Calculated properties

GaI3O9 [P63] by PBE (remark: doubtful) => mh* (harmonic average over directions) 6.748 m0
Sr3Si2P4 [C2/c], on the lattice of Sr3Si2As4 by r²SCAN => mh* (harmonic average over directions) 1.260 m0
Ag2 Ca1 Ge1 O4 [I-42m], +2.4% uniaxial deformation along [100] by PBEsol (remark: doubtful: the gap is so narrow that the bands may be inverted) => mh* (harmonic average over directions) 2.107 m0
Ca2 Cl2 O1 [Cmmm] by mBJ => mh* (harmonic average over directions) 2.304 m0
Al1 Ga2 N3 [P-3m1], in the AlSc2N3 lattice by PBE => mh* (harmonic average over directions) 0.743 m0, arithmetic mean of the Voigt and Reuss shear moduli 69.02 GPa, E_Hill 174.5 GPa, C11 321.2 GPa, C12 48.25 GPa
CaH4ZnO4, sheet, +0.5% biaxial strain in its plane by GLLB-SC (remark: doubtful) => mh* (harmonic average over directions) 1.672 m0
Cd1 Se2 Zn1 [P3m1], +1.5% uniaxial deformation along [0001] by PBEsol+D3(BJ)+SOC => mh* (harmonic average over directions) 0.148 m0
InGaAlP3 [P63mc] by LDA => mh* (harmonic average over directions) 0.270 m0